Calculated properties

Ge (space group Fd-3m), N on Ge's site at the perfect screw dislocation, Burgers vector 1/2⟨110⟩, line along ⟨110⟩, core structure: glide set, reconstructed with a double period, one defect per 16.1 Å of line by DFT-r2SCAN => distance from N to its nearest atom (in the bulk, charge -1) 1.94 Å, Löwdin charge of N (in the bulk, charge -1) -0.76 e
Ti substituting for Ni at the coincidence interface of NiAl(110) with two sheets of graphene, 1 solute atom/1.04 nm², supercell matching 9:20 surface cells, rotation θ = 30°, ε(graphene) = 0.8%, -1.2% by rev-vdW-DF2 (remark: not checked against measurements; an idealized interface, with no sites tried inside the graphene; the solute relaxes over 1 Å off that site) => segregation energy from a substitutional site in bulk NiAl (negative if bound) (most stable site) -1.29 eV
amorphous Ga2O3, Ga atom (neighbours O at 1.87, 1.87 and 1.87 Å; H at 1.52 Å; nearest metal Ga at 2.94 Å; 1.52 Å from the defect) at an O vacancy holding one H (charge -1; as H on metal; the missing O was bonded to 3 Ga; nearest metals Ga at 1.6 Å, Ga at 1.9 Å, Ga at 2.1 Å, Ga at 3.2 Å and Ga at 3.4 Å) by DFT-r2SCAN (remark: such values missed their lab check; a learned potential made the glass; metals trap two of the electrons) => quadrupole coupling C_Q of ⁷¹Ga -31.7 MHz, field-gradient asymmetry η 0.79
amorphous InGaZnO4 of low density (4.75 g/cm³), O atom (bonded to 2 In and 2 Zn; 2.68 Å from the defect) at an O vacancy (charge +2; the missing O was bonded to 3 In and 1 Ga; nearest metals In at 2.0 Å, In at 2.2 Å, Ga at 2.4 Å, In at 2.8 Å and Zn at 3.6 Å) by LAK on r²SCAN geometries (remark: such values missed their lab check; a learned potential made the glass; includes a lasting rearrangement of the glass; the sign means little, as η is near 1) => quadrupole coupling C_Q of ¹⁷O -3.51 MHz
MgO (space group Fm-3m), F on O's site next to Li on Mg's site, in its lowest form at each charge by DFT-r2SCAN (remark: not checked against measurements) => lowest principal value of the elastic dipole (positive if it expands the crystal) (charge 0) -0.4 eV, middle principal value of the elastic dipole (positive if it expands the crystal) (charge 0) 0.3 eV, highest principal value of the elastic dipole (positive if it expands the crystal) (charge 0) 0.3 eV
hydroxylated (101) face of α-cristobalite SiO2 with 4.9 OH nm⁻² present as single silanols, band of the bend of OH bonded to Sn (the lower in wavenumber of 2 such; 2 modes per cell) at the reacting site before the step Sn-O-H* + HfCl4 → Sn-O-HfCl3* + HCl (earlier: SnCl4 binds at O-H and loses Cl as HCl, then H2O replaces the grafted group's Cl with OH, releasing HCl (three times)), in-plane cell area of 1.6 nm² by r²SCAN+rVV10 (remark: such values missed their lab check in r2SCAN+rVV10) => harmonic wavenumber of the band's lowest mode 859 cm-1, harmonic wavenumber of the band's highest mode 889 cm-1, harmonic wavenumber (as seen by a field normal to the surface) 859 cm-1, harmonic wavenumber (as seen by a field parallel to the surface) 883 cm-1
Co at the Σ9 (221)[1-10] symmetric tilt grain boundary in fcc Rh, substituting for Rh, 2.31 solute atoms per nm² by PBEsol + Landauer transport (remark: the same calculation in r2SCAN missed its lab check on pure metals' clean boundaries; the functionals differ widely on the added resistance; what a magnetic solute adds depends strongly on the functional; may not be converged) => specific resistance added to the clean boundary's 0.011 fΩ m², specific resistance 0.418 fΩ m², mean electron reflection probability 48.4 %, Landauer conductance per area 1.157 ×10¹⁵ S/m²
uncoated RuO2(110) substrate, ordered monolayer of the carboxylic acid C7H6O2 (R-COOH → RCOO* + H*, R = phenyl, H* on a surface anion), Γ = 5.1 molecules nm⁻², 2/cell by BEEF-vdW on rev-vdW-DF2 geometries (remark: not checked against measurements; r2SCAN+rVV10's magnetism here may be an artefact) => work function of the uncoated surface 5.78 eV
Cu (space group Fm-3m, No. 225), pair of substitutional Mn and Cl atoms on the Cu sublattice, 108-site cell, d_pair = 2.45 Å, site-to-site distance 2.53 Å, 4 host neighbors in common by DFT-r2SCAN => magnetic moment of Mn 3.95 μB, magnetic moment of Cl 0.02 μB
amorphous Ni60Nb40 with one added Zr atom, initial guess: largest voids, structure relaxed, mean across sites by RPBE on r²SCAN geometries (remark: the same calculation in r2SCAN missed its lab check; a learned potential made the glass; other atoms move most in some hops; single hops understate the barrier to diffusion) => barrier of the easiest single hop 1.45 eV
hydroxylated (-111) surface of monoclinic HfO2 with 2.3 terminal OH/nm² and 2.3 bridging OH/nm², band of the bend of OH bonded to two Hf (the higher in wavenumber of 2 such; 3 modes per cell) at the reacting site before the step O-H* + TaCl5 → O-TaCl4* + HCl, in-plane cell area of 1.3 nm² by DFT-PBEsol (remark: such values missed their lab check in r2SCAN+rVV10) => harmonic wavenumber (intensity-weighted mean) 1136 cm-1
Ta(NtBu)(NEt2)3 adsorbed on bare hexagonal La2O3(0001), coverage 0.62 per nm², intact by r²SCAN+rVV10 (remark: not checked against measurements) => adsorption energy (negative if bound) -1.90 eV
amorphous Ga-Zn-O with Ga:Zn = 1:1, O atom (bonded to 2 Ga and 1 Zn; 2.92 Å from the defect) at an O vacancy holding one H (charge -1; as H on metal; the missing O was bonded to 2 Ga and 1 Zn; nearest metals Ga at 1.2 Å, Ga at 1.7 Å, Zn at 2.7 Å, Ga at 3.5 Å and Zn at 3.6 Å) by HSE06 on r²SCAN geometries (remark: such values missed their lab check; a learned potential made the glass; metals trap two of the electrons) => quadrupole coupling C_Q of ¹⁷O 4.82 MHz
Mo(110)/a-SiO2/Mo(110) stack with 1.8 extra O atoms per nm², Mo atom (bonded to 1 C at 1.96 Å, 1 O at 2.22 Å and 6 Mo at 2.58 to 3.31 Å; bonded to the added C; in the electrode's outer plane) at interstitial C (0.3 Å outside the electrode's outer plane) in a stack by r²SCAN ΔSCF (remark: atoms' shifts narrowly missed their lab check; one small model of the interface; the stack has a lower, rebuilt form) => core-level Mo 3d5/2 binding energy (from the Fermi level, calibrated to one measured line) 228.09 eV, core-level Mo 3d binding-energy shift (relative to the mean line inside the electrode without the defect) 0.02 eV
monoclinic ZrO2, substitutional Ta impurity at the Zr site paired with a substitutional Cl impurity at the O site, charge 0, spin 1, on the O site with 3 Zr at a mean 2.09 Å, about C1 symmetry, nucleus: Cl with 1 Ta at 2.36 Å, 2 Zr at 2.44 to 2.61 Å and 3 O at 2.65 to 2.71 Å, part of the defect, 2.36 Å from the atom with the most spin by r²SCAN on HSE06 geometries (remark: the sign means little, as η is near 1) => quadrupole coupling eQVzz/h of ³⁵Cl 11.2 MHz
amorphous Ga-Zn-O with Ga:Zn = 2:1, Ga atom (bonded to 4 O; 3.67 Å from the defect) at interstitial H (charge +1; as a hydroxyl; nearest metals Zn at 2.4 Å, Ga at 2.5 Å, Ga at 2.8 Å, Ga at 2.8 Å and Ga at 2.9 Å) by HSE06 on r²SCAN geometries (remark: such values missed their lab check; a learned potential made the glass; includes a lasting rearrangement of the glass) => quadrupole coupling C_Q of ⁷¹Ga -12.3 MHz
H3PO4-mediated hydrolysis of the Si-O bond in the Si(CH2SiH3)(OH)2-OSiH3 cluster (low-k film or silane monolayer model) in aqueous solution, plus 3 explicit H2O, etchant conc. 1 M, proceeding associatively on a path other than the lowest found by ωB97M-V/C-PCM//B3LYP-D4 (remark: this method missed its lab check) => Gibbs energy barrier at 25 °C (largest rise from the reactants or any minimum reached first) 106.5 kJ/mol
adsorbate-free In2O3(111) in the bixbyite structure, surface O atom (bonded to 3 In, and to Ta of the adsorbate; 0.5 Å below the adsorbate-free surface's top heavy atom) beside reacted TaCl5 (split into Cl4Ta (on In and O) and Cl (on In)), surface coverage 0.56 nm⁻² by r²SCAN+rVV10 (remark: other products may be lower) => shortest bond length O-In 2.13 Å, longest bond length O-In 2.28 Å, bond length O-Ta (to the adsorbate) 2.05 Å
SiMe2(NMe2)2 adsorbed on bare TiN(111), ending in Ti, molecular adsorption, coverage 1.08 nm⁻² by r²SCAN+rVV10 (remark: the slab's magnetism is unchecked; the slab's magnetism is probably much exaggerated; at best metastable, as a reacted form is lower in r2SCAN+rVV10) => deformation energy of the surface 0.17 eV, deformation energy of the adsorbate 0.86 eV, interaction energy of the deformed adsorbate and surface -2.56 eV, nonlocal dispersion term of the adsorption energy -0.84 eV
bare Ru(0001), C atom (bonded to H and 2 C, and to Ru of the surface; one of 4 alike) of intact adsorbed RuCp2, coverage 0.99 per nm² by r²SCAN ΔSCF on r²SCAN+rVV10 geometries (remark: not checked against measurements; partly dissociated, with a bond stretched by over 18%) => core-level C 1s binding-energy shift (relative to C bonded to H, 2 C and Ru in gaseous RuCp2, after adding the adsorbate-free surface's work function) -0.93 eV, initial-state part of the C 1s shift (relative to C bonded to H, 2 C and Ru in gaseous RuCp2, after adding the adsorbate-free surface's work function) 1.67 eV, final-state (screening) part of the C 1s shift (relative to C bonded to H, 2 C and Ru in gaseous RuCp2, after adding the adsorbate-free surface's work function) -2.60 eV
amorphous indium gallium zinc oxide with an atomic ratio of In:Ga:Zn = 10:1:1, In atom (bonded to 5 O; 3.78 Å from the defect) at an O vacancy (charge +2; the missing O was bonded to 4 In; nearest metals In at 2.2 Å, In at 2.4 Å, In at 2.7 Å, In at 2.8 Å and In at 3.5 Å) by DFT-r2SCAN (remark: such values missed their lab check, which had only other elements; a learned potential made the glass) => quadrupole coupling C_Q of ¹¹⁵In 195 MHz, field-gradient asymmetry η 0.55
dissociation of adsorbed SiH2Cl2 into adsorbed SiH2Cl and adsorbed Cl on the Si-terminated (111) surface of CoSi2 precovered with 4.0 cyclopentadienyl (Cp) per nm², in-plane cell area 1.49 nm² by RPBE//rev-vdW-DF2 (remark: the layer has a lower arrangement that the search missed; the barrier may be too low, as DFT didn't follow the whole path; the reactant is unbound in this method, so this means little) => activation barrier from the adsorbed reactant 2.27 eV
Hf0.5Zr0.5O2/SiO2 bilayer on (001) silicon, O atom (bonded to 3 Zr at 2.07 to 2.38 Å and 1 Hf at 2.15 Å; 2.4 Å from the defect's centre; 2.7 Å into the amorphous Hf0.5Zr0.5O2 from the SiO2/Hf0.5Zr0.5O2 interface nearest the channel's lower face) at an O vacancy (charge 0; 0.9 Å into the amorphous Hf0.5Zr0.5O2 from the SiO2/Hf0.5Zr0.5O2 interface nearest the channel's lower face) in a stack by r²SCAN ΔSCF on HSE06 geometries (remark: atoms' shifts narrowly missed their lab check; one small model of the interface; a final state kept from drawing electrons into an empty level; includes this model's interface dipole) => core-level O 1s binding-energy shift (relative to the mean line inside the amorphous SiO2 on the channel's upper face without the defect) -1.08 eV
gas-phase silyl-transfer TS leading from the reactants Rh(CH2CHCH2)3 and Si2Cl6 to the products Rh(CH2CHCH2)2(SiCl3) and SiCl3CH2CHCH2, singlet PES by ωB97X-D3(BJ) => Rh-C distance (breaking bond) 2.40 Å, Rh-C Mayer bond order (breaking bond) 0.71, Si-Si distance (breaking bond) 2.88 Å, Si-Si Mayer bond order (breaking bond) 0.48, Rh-Si distance (forming bond) 3.62 Å, Rh-Si Mayer bond order (forming bond) 0.07
ordered Hf0.5Zr0.5O2 (space group Pc, No. 7), O vacancy paired with a substitutional Ta impurity at the Hf site, polar orthorhombic phase, Hf and Zr in alternate (001) planes, charge 0, spin 1/2, on the O site with 2 Hf and 2 Zr at a mean 2.19 Å, about C1 symmetry, nucleus: Ta with 6 O at 2.03 to 2.18 Å, part of the defect and with the most spin by DD-PBE0 on HSE06 geometries (remark: transition-metal guests' couplings missed their lab check; the orbital term is left out, and may be large; the isotropic part lacks core polarization) => axial ¹⁸¹Ta hyperfine coupling b (A∥ = a + 2b) -58.2 MHz
NbAs (space group I41md, No. 109), unsupported 2.95-nm-thick nanosheet with (001) faces, made, 20 atomic layers thick, inequivalent surfaces, Nb-terminated top covered by an ordered oxygen overlayer at 8.3 atoms nm⁻², T = 300 K, current ∥ the less conductive in-plane ⟨100⟩ axis by DFT-r2SCAN (remark: not checked against measurements) => ballistic conductance per width (Fermi level shifted by -0.2 eV) 9.38 G₀/nm, ballistic conductance per width (Fermi level shifted by -0.1 eV) 7.40 G₀/nm, ballistic conductance per width (Fermi level shifted by +0.1 eV) 6.23 G₀/nm, ballistic conductance per width (Fermi level shifted by +0.2 eV) 8.41 G₀/nm
interstitial hydrogen near the interface between amorphous La2O3 and the underlying amorphous SiO2, 4.2 Å from interface 1 in a-SiO2, bonded to 1 O for q = +1 and to 1 Si for q = -1 by TASK (remark: one site in one model; a metastable level in HSE06; not converged with the cell's size; its depth differs with its charge; the same calculation in HSE06 missed its lab check) => transition level above valence band of amorphous La2O3 (+1/0) 3.53 eV
amorphous In-Zn-O with In:Zn = 1:2, In atom (bonded to 6 O; 3.70 Å from the defect) at an O vacancy holding two H (charge +2; as one H on metal and a hydroxyl; the missing O was bonded to 1 In and 3 Zn; nearest metals Zn at 1.7 Å, In at 1.9 Å, Zn at 2.2 Å, Zn at 2.7 Å and In at 3.3 Å) by HSE06 on r²SCAN geometries (remark: such values missed their lab check, which had only other elements; a learned potential made the glass; the sign means little, as η is near 1) => quadrupole coupling C_Q of ¹¹⁵In -106 MHz
single-layer WSe2 with an amorphous HfO2 overlayer, O dangling bond (backed by two Hf) with Cl in place of the O (charge 0; 0.9 Å into the amorphous HfO2 from the interface; nearest its centre are Cl at 0.0 Å, Hf at 2.5 Å and Hf at 2.6 Å) in a stack by PBEsol on HSE06+D3(BJ) geometries (remark: atoms' shifts narrowly missed their lab check; one small model of the interface) => initial-state Se 3d binding-energy shift caused by the defect (one atom 3.3 Å from the defect's centre) -0.04 eV, initial-state O 1s binding-energy shift caused by the defect (one atom 3.3 Å from the defect's centre) -0.01 eV, initial-state Se 3d binding-energy shift caused by the defect (one atom 3.5 Å from the defect's centre) -0.05 eV, initial-state O 1s binding-energy shift caused by the defect (mean over 2 atoms 3.6 Å from the defect's centre) 0.02 eV, initial-state O 1s binding-energy shift caused by the defect (one atom 3.7 Å from the defect's centre) 0.01 eV, initial-state O 1s binding-energy shift caused by the defect (one atom 3.8 Å from the defect's centre) 0.04 eV
aqueous oxidation of the Ge-H bond of GeH3-H by peracetic acid with HF, 1 mol dm⁻³ preassociated etchant, 3 further water molecules treated explicitly, oxidation in one elementary step by ωB97M-V/SMD//B3LYP-D4 (remark: this method missed its lab check) => Gibbs energy of the reactant complex relative to the separated reactants (25 °C) 22.6 kJ/mol, Gibbs energy of the product complex relative to the separated reactants (25 °C) -360.8 kJ/mol
Ga dangling bond (backed by two As and one O) with added O near the interface of Al2O3 on cation-terminated In0.5Ga0.5As(001), 0.4 Å below interface 1 on the In0.5Ga0.5As side, top Al2O3/cation-terminated In0.5Ga0.5As(001) interface by DFT-r2SCAN (remark: one site in one model; shallow levels aren't counted; a lower structure may be missing; the passivant also bonds to other atoms; includes a wider rearrangement of the stack) => stable charge with the Fermi level at the VBM of In0.5Ga0.5As 1 e, stable charge with the Fermi level at the CBM of In0.5Ga0.5As -1 e
orthorhombic (Pca2_1) Hf0.5Zr0.5O2(001) ferroelectric capacitor with Ti-terminated TiN(111) electrodes at zero bias, 8 cation planes thick, ordered alloy, rock-salt TiN strained to fit the film, abrupt single-domain model, polarization counted from cubic fluorite, with 1 O added for each outermost cation at its top interface, polarized away from the top interface by TASK on r²SCAN+rVV10 geometries (remark: the same calculation in HSE06 missed its lab check; the film became distorted at an interface) => electron barrier (interface that the polarization points toward) 0.52 eV